DFT results

formula  space group  method  result
Li2ZnF4  P4122  hybrid DFT (HSE06)  theoretical least direct gap 7.74 eV
SiAs₄Se₈  F-43m, #216  HSE06+D3  theoretical least direct gap 1.80 eV; theoretical band gap with spin-orbit coupling 0.99 eV; density 5.14 g/cm³; energy above competing phases 52 meV/atom